First-principles data

Q: What does r²SCAN give for AcMnC (space group P4/nmm)?
A: The net magnetization is 0.0 Bohr magnetons per atom.

Task: estimate the r²SCAN+rVV10 result for KH3PO4F (space group P1).
Answer: net magnetization 0.0 Bohr magnetons per atom

Q: What does r²SCAN give for KCo4Be2As2 (space group P4/mmm)?
A: The net magnetization is 0.0 Bohr magnetons per atom.

Q: What does r²SCAN give for Ti2Pt intermetallic (space group I4/mcm, tetragonal)?
A: The net magnetization is 0.0 Bohr magnetons per atom.

Q: What does r²SCAN give for GdAuSi (space group P-6m2)?
A: The net magnetization is 0.0 Bohr magnetons per atom.

Q: What does r²SCAN+U give for Cs4Co4O9 (space group P1)?
A: The net magnetization is 0.0 Bohr magnetons per atom.

Q: What does r²SCAN give for chromium germanium carbide MAX phase (space group P63/mmc, hexagonal)?
A: The net magnetization is 0.0 Bohr magnetons per atom.

Q: What does r²SCAN give for Ni2GaO4 (nickel gallium oxide) (space group Fd-3m, cubic)?
A: The net magnetization is 0.4 Bohr magnetons per atom.